Computed values

According to r2SCAN meta-GGA, K8Na4P2BiSb [Imm2] has an energy of mixing from K4Na2PSb and K4Na2PBi in the P-6m2 structure of 0.159 meV/atom.